First-principles data

InLaS3 [Pnma]
functional: r²SCAN
bulk modulus: 80 GPa

W3TiMgN6 [P-31m]
functional: r²SCAN
bulk modulus: 265 GPa

LiPN2 [Pna21]
functional: r²SCAN
bulk modulus: 142 GPa

W6Sc3MgN12 [P312]
functional: r²SCAN
bulk modulus: 270 GPa

beta-MnO2 [P42/mnm]
functional: r²SCAN
bulk modulus: 256 GPa
experimental value: bulk modulus = 260 GPa (pyrolusite, isothermal)

TaON [P21]
functional: r²SCAN
bulk modulus: 227 GPa

BaLiPO4 [P63]
functional: r²SCAN
bulk modulus: 73 GPa